First-principles data

- Rh4Co5(1 1 0) surface (space group I4/mmm), 10.8 Å thin film: r2SCAN (remark: doubtful) work function 4.68 eV
- Ti5Si (space group Cmmm), (100) surface, 5.9 Å film: r2SCAN work function 3.89 eV
- Mg3Ga(1 1 1) surface (space group Pm-3m), 12.4 Å thin film: r2SCAN work function 3.81 eV
- Y3Sb2Te, thin (10-10)-oriented layer, around 11 Å thick, {211} surface in the parent cubic setting, substitutional Sc on the outermost Y sites: HSE06 work function 3.71 eV
- BaAu2ZnIn (space group I-4m2), (100) surface, 9.0 Å film: vdW-DF-cx work function 2.97 eV
- WSnS2Se2 (space group Cm), two-dimensional crystal, thickness 1 layer: r²SCAN+SOC (remark: doubtful) work function 5.82 eV
- Y5AuSe4(1 0 0) surface (space group I4/m), 13.6 Å thin film: PBEsol work function 2.91 eV
- CaZn(1 1 0) surface (space group Pm-3m), 20.4 Å thin film: mBEEF work function 3.16 eV